Calculated properties

CH<sub>3</sub>CH<sub>2</sub>OH* → CH<sub>3</sub>CHOH* + H* on Ir(111) precovered with 2.9 CH<sub>2</sub>CHCH<sub>2</sub>/nm², periodic surface cell of 1.03 square nanometres; harmonic transition-state theory on RPBE//rev-vdW-DF2 (remark: any barrier to entering the layer is left out); log10 of the probability of reaction per impinging gas molecule at 300 °C, provided the layer does not block it: -19.0
bare Ni(111), reaction Ti(NMe2)4 → Ti(NMe2)3* + NMe2* (dissociative adsorption), 0.83 nm² cell; r2SCAN+rVV10 (remark: crowded by its periodic images); ZPE(TS) − ZPE(adsorbed state): -0.03 eV; ZPE correction to the apparent activation barrier, measured from the separated reactants: -0.03 eV
Ge(100)-(2×1), with one H on each dimer atom, etch step (*Ge)2(*GeH)Ge(OH) + H2O(g) → (*Ge)2Ge(OH)2 + *GeH2 (H2O breaking the Ge-Ge dimer bond), 1.28 nm² cell; r2SCAN+rVV10; change in the slab's outward dipole per simulation cell on going from the unreacted surface to the saddle point: 0.31 e Å; Hirshfeld charge on the reacting O atom at the transition state: -0.18 e; Hirshfeld charge on the reacting H atom at the transition state: 0.13 e; dipole change Δμ per cell along the outward surface normal (adsorbed-product state minus starting surface): 0.08 e Å
beta-Ga<sub>2</sub>O<sub>3</sub>, Hf replacing Ga next to a Ga-site vacancy, charge -1, spin 1/2, on the Ga site with 4 O at a mean 1.84 Å and the Ga site with 4 O at a mean 1.84 Å, about Cs symmetry, nucleus: Hf with 6 O at 2.04 to 2.08 Å, part of the defect, 3.74 Å from the atom with the most spin; DD-PBE0 on HSE06 geometries (remark: this charge is never the stable one; the isotropic part lacks core polarization); isotropic hyperfine coupling constant of ¹⁷⁷Hf: -0.38 MHz; axial part (A∥ − A<sub>iso</sub>)/2 of the ¹⁷⁷Hf hyperfine tensor: 0.06 MHz
Al<sub>3</sub>O<sub>3</sub>N in non-crystalline form, reaction Al-N + NH3 → Al-NH2 + H-N of one molecule with one Al-N bond, at one 1.88 Å bond picked for a low transition state and for a low product, with the attacked Al bonded to 4 O and 1 N, and the leaving N to 4 Al at angles of 89°, 109° and 110° to the bond; r2SCAN+rVV10 (remark: this method missed its lab check on reaction energies; a learned potential made the glass; other bonds change too; the search is unsure in glasses with a metal; the attacked bond doesn't fully break); ΔG<sub>rxn</sub> (25 °C, each gas at 1 bar): -0.44 eV; ΔG<sub>rxn</sub> (400 °C, each gas at 1 bar): 0.22 eV; ΔG<sub>rxn</sub> (900 °C, each gas at 1 bar): 1.06 eV
gas-phase ligand exchange Sc(Me-amd)Cp2 + SiH2Cl2 → ScCp2Cl + SiH2ClN(C(CH3)(NCH3))(CH3), Me-amd: N,N'-dimethylacetamidinate; ωB97X-D3(BJ); reaction entropy change ΔS at 298 K and a pressure of 1 bar: 11.8 J/(mol K); ΔZPVE from reactants to products: 4.5 kJ/mol
gaseous RhOBr, name: bromooxorhodium; binary-encounter-Bethe (BEB) theory on G0W0 levels//ωB97X-D3(BJ) (remark: not checked against measurements); total electron impact ionisation cross-section at 10 eV: 0.0156 Å²; total electron impact ionisation cross-section at 12 eV: 0.660 Å²; total electron impact ionisation cross-section at 15 eV: 2.23 Å²; total electron impact ionisation cross-section at 20 eV: 4.78 Å²; total electron impact ionisation cross-section at 30 eV: 8.05 Å²; total electron impact ionisation cross-section at 50 eV: 10.7 Å²
bare θ-TaN(0001), ending in Ta, ordered monolayer of the carboxylic acid C7H6O2 (R-COOH → RCOO* + ½ H2, R = phenyl); rev-vdW-DF2 (remark: this kind of calculation missed its lab check; at one density or more, a carboxylate has bent over, and binds through its carbon too; at one density or more, a packing with broken molecules is lower, so the layer may not last; at one density or more, a ring has leant over, and binds through its carbons); grafting density giving the lowest per-molecule energy (of 3.36, 3.84 and 4.48): 3.84 molecules/nm²
ZrSiO<sub>4</sub> in non-crystalline form, one Ne atom, at one cell's bottleneck, in a ring of 3 Zr, 2 Si and 5 O atoms, centred 1.99 Å from the nearest atom of the undisturbed glass, closest contact Ne to O 2.25 Å, at the transition state; r2SCAN+rVV10 (remark: a learned potential made the glass); rigid-host harmonic ω<sub>max</sub> of the guest: 390 cm⁻¹; harmonic vibrational frequency of the guest's 2nd highest mode with the glass atoms frozen: 340 cm⁻¹
one lead atom on an unsupported GaS monolayer with one sulfur vacancy on the upper side; RPBE on r2SCAN+rVV10 geometries (remark: the same calculation in r2SCAN+rVV10 missed its lab check); binding energy at the most stable site, relative to the free atom (positive = bound): 1.52 eV; E<sub>TS</sub> − E<sub>free</sub> atom for penetration through the sheet: 1.17 eV; energy at the most stable site relative to an adatom on the pristine sheet: -1.19 eV; transition-state energy for passing through the sheet, relative to an adatom on the pristine sheet: 1.49 eV
Al(CH3CH(CH2)CH3)2Br adsorbed on Al-terminated D023-ZrAl3(110); rev-vdW-DF2 (remark: some starts fell apart, so it may be short-lived); shortest bond from adsorbate Al to surface Al: 2.71 Å; nearest-neighbour Al_ads–Zr_surf distance: 2.94 Å; nearest-neighbour Br_ads–Al_surf distance: 2.49 Å; nearest-neighbour C_ads–Al_surf distance: 2.31 Å; length of the Al–Br bond in the adsorbed state: 2.77 Å; max. Al-C bond length (adsorbate): 2.17 Å
additional Be atom in porous low-k organosilicate (SiCOH) containing two CH3 groups for every three Si, ensemble mean over amorphous models, lowest-energy site in each; DD-PBE0 on r2SCAN geometries (remark: not checked against measurements; the glass is a bond-switching model); (0/2+) level relative to the valence band maximum: 5.23 eV
Si–O bond cleavage in SiF<sub>3</sub>-OSiH<sub>3</sub> (a cluster model of SiO<sub>2</sub>) by H<sub>3</sub>PO<sub>4</sub> in aqueous solution, microsolvated by 2 extra waters, 1 mol/L etchant, associative route, not the most favorable path found; ωB97M-V/C-PCM//B3LYP-D4 (remark: this method missed its lab check); maximum Gibbs energy rise from the reactants or any minimum to a later transition state at 25 °C: 56.7 kJ/mol
amorphous Ga-Zn oxide (Ga:Zn = 1:1), O atom (bonded to 2 Ga and 1 Zn; 2.98 Å from the defect) at interstitial H (charge +1; as a hydroxyl; nearest metals Ga at 2.3 Å, Ga at 2.3 Å, Zn at 2.4 Å, Ga at 2.7 Å and Zn at 3.0 Å); HSE06 on r2SCAN geometries (remark: such values missed their lab check; a learned potential made the glass; includes a lasting rearrangement of the glass); C_Q(¹⁷O): 4.04 MHz
SiH<sub>3</sub>SiH<sub>2</sub> on nickel-terminated δ-Ni<sub>2</sub>Si(100) (axes b < a < c) with a pre-existing PF<sub>3</sub> coverage of 2.9 per nm², periodic surface cell of 1.05 square nanometres; optB88-vdW//rev-vdW-DF2 (remark: the same calculation in rev-vdW-DF2 missed its lab check on clean surfaces; the layer rearranges into a higher form than its reference, and a lower one may exist); energy of formation from SiH<sub>4</sub>(g) and H<sub>2</sub>(g): -2.28 eV
MoN in Pnma, interstitial Cl atom, Cl kicks out one N and occupies its site, Cl<sub>2</sub> partial pressure of 1 bar, neglecting compound formation; PBEsol on rescaled r2SCAN geometries (remark: not checked against measurements; the defect's cell may have distorted, which slightly raises its energy; the small cell strains the interstitial, raising its energy); log10 of the chlorine solubility (atoms per host atom) at 100 °C: -84.6; log10 of the chlorine solubility (atoms per host atom) at 400 °C: -49.1; log10 of the chlorine solubility (atoms per host atom) at 800 °C: -32.6